Computed values

We ran r2SCAN+rVV10 on interstitial silver (Ag_{i}) in As2Se3 (space group C2/m) and found that its Bader charge of the Ag atom (defect charge +1) is 0.41 e, its Bader charge of the Ag atom (defect charge -1) is 0.40 e and its Bader charge of the Ag atom (defect charge -3) is 0.25 e. When interstitial silver (Ag_{i}) in zircon (ZrSiO4) is calculated with DFT-r2SCAN (remark: this charge state isn't settled), the Bader charge of the Ag atom (defect charge -2) is -0.33 e. We ran DFT-r2SCAN on a silver dopant on a gallium site (Ag_{Ga}) in ordered Ga0.875Al0.125As (space group F-43m) (ordered-alloy host, Wyckoff position 24g, coordinated by 4 As atoms (mean bond length 2.46 Å)) and found that its Bader charge of the Ag atom (defect charge 0) is 0.10 e, its Bader charge of the Ag atom (defect charge -1) is 0.08 e and its Bader charge of the Ag atom (defect charge -2) is 0.05 e.